Calculated properties

Crystal & Space group & Case & Method & Substitution energy E$_{sub}$ [eV] \\
\hline
Hg$_{3}$CdSeTe$_{3}$ & Amm2 & Bi on the Hg site ($\mathrm{Bi_{Hg}}$) (next to 1 Se and 3 Te), substituted fraction x = 1/12 & MACE-MPA-0 (machine-learned potential) & 0.7 \\
intermetallic TiRu$_{2}$NiAl$_{2}$ & P4mm & Hf on the Ti site ($\mathrm{Hf_{Ti}}$), substituted fraction x = 1/4 & SevenNet-l3i5 (machine-learned potential) & 0.2 \\